First-principles data

compound  symmetry  case  method  result
Mg5Ag4Cu  P4/mmm  Zn substituting for Ag (8-fold site), 1 in 16  r²SCAN+rVV10  near-Fermi-level density of states (DOS, window half-width ≈ 0.4 eV) 0.258 states/eV per atom
AlB2-type MgB2  #191  yttrium replacing magnesium (Y_Mg), 1-in-8 replacement  N12  near-Fermi-level density of states (DOS, window half-width ≈ 0.4 eV) 0.207 states/eV per atom
triclinic Al7Ti3  #2  tin replacing aluminum (Sn_Al) (site 3 of 4), 1-in-21 replacement  rev-vdW-DF2  near-Fermi-level density of states (DOS, window half-width ≈ 0.4 eV) 0.481 states/eV per atom
MoCr2  Fd-3m  -  LAK  near-Fermi-level density of states (DOS, window half-width ≈ 0.4 eV) 1.180 states/eV per atom
B2 RuV  -  molybdenum replacing ruthenium (Mo_Ru), 1-in-16 replacement  HSE06  near-Fermi-level density of states (DOS, window half-width ≈ 0.4 eV) 0.729 states/eV per atom
tetragonal GaNi7As2  #139  silicon replacing arsenic (Si_As), 1-in-10 replacement  HSE06  near-Fermi-level density of states (DOS, window half-width ≈ 0.4 eV) 0.276 states/eV per atom
rhombohedral In3Se4  #166  -  r²SCAN+rVV10  near-Fermi-level density of states (DOS, window half-width ≈ 0.4 eV) 0.193 states/eV per atom
trigonal NiPtSr6  #163  -  HSE06  near-Fermi-level density of states (DOS, window half-width ≈ 0.4 eV) 0.557 states/eV per atom
monoclinic CuY2Se  #11  -  r2SCAN  near-Fermi-level density of states (DOS, window half-width ≈ 0.4 eV) 0.606 states/eV per atom
trigonal Cu2AuY3Mg3  #157  neutral antisite gold on the copper sublattice (Au_Cu), 27-atom supercell  PBEsol  near-Fermi-level density of states (DOS, window half-width ≈ 0.4 eV) 0.840 states/eV per atom
WNi12Zn3  P4/mmm  -  PBEsol  near-Fermi-level density of states (DOS, window half-width ≈ 0.4 eV) 0.993 states/eV per atom; near-EF spin polarization -26.27 %; Voigt–Reuss–Hill shear modulus 93.54 GPa; VRH Young's modulus 244.9 GPa; elastic modulus C11 291.2 GPa; elastic modulus C12 178.6 GPa
tetragonal Al2AgCo  #119  -  r2SCAN  near-Fermi-level density of states (DOS, window half-width ≈ 0.4 eV) 0.451 states/eV per atom